Calculated properties

crystal	case	method	remark	result
reaction Ru(EtCp)(dmpd)* → Ru(EtCp)* + dmpd* on Ru(0001) precovered with 5.0 O per nm²	1.59 nm² cell, dmpd: 2,4-dimethylpentadienyl	harmonic transition-state theory on optB88-vdW//rev-vdW-DF2	the same calculation in rev-vdW-DF2 missed its lab check on clean surfaces' barriers; the barrier may be too high, as the path starts above the reactants' lowest state; the path may rise further; only an estimate, as no saddle converged; may be too fast, as any rise to the separated fragments isn't counted	lg(k_fwd/s⁻¹) at 200 °C -9.7; lg(k_fwd/s⁻¹) at 300 °C -5.9; lg(k_fwd/s⁻¹) at 400 °C -3.3; log10 of the probability of reaction per impinging gas molecule at 300 °C, provided the layer does not block it -8.5
F-atom loss on electron ionization of gaseous CF3CO (products: CF2CO⁺ + F + 2 e⁻)	parent molecule: trifluoroacetyl radical	CCSD(T)//ωB97X-D3(BJ)	not checked against measurements	0 K thermochemical limit for the reaction 13.28 eV
wurtzite GaN co-doped with Mg (8.33% of cation sites) and Ti (8.33% of cation sites)	(0001) film at 0% biaxial strain, one quasi-random Ga40Mg4Ti4N48 cell	GGA-PBEsol	not checked against measurements	unit-cell edge length a 3.209 angstrom; lattice constant c 5.183 angstrom
an isolated pair of neutral Al and Mo atoms	lowest electronic state found, relative to the separate atoms	scalar-relativistic r2SCAN	not checked against measurements	interatomic potential at 1.8 Å 2.621 eV; interatomic potential at 2 Å 0.427 eV; interatomic potential at 2.2 Å -0.720 eV; interatomic potential at 2.4 Å -1.108 eV